Simulation summary

We ran r²SCAN on a neutral V$_\text{Te}$ center (next to 3 Pb) in a sheet of PbZnTe$_{2}$ (36-atom cell) (remark: doubtful) and found that its E$_{vac}$ − E$_{CBM}$ is 4.56 eV.

When SrLaSi$_{4}$ in I-4m2 is calculated with PBEsol, the K$_{0}$ is 70 GPa.

We ran r2SCANh on a Tl$_\text{Si}$ center in InSiTe$_{3}$ in P-31m (25% Tl) and found that its computed energy separation between the highest filled and lowest empty states is 0.000 eV.

We ran HSE06 on a Sr$_\text{Ba}$ center in Ba$_{2}$TiSnO$_{6}$ in Amm2 (1 in 6) and found that its computed largest eigenvalue gap in the neighborhood of the Fermi level is 3.908 eV and its computed energy separation between the highest filled and lowest empty states is 3.908 eV.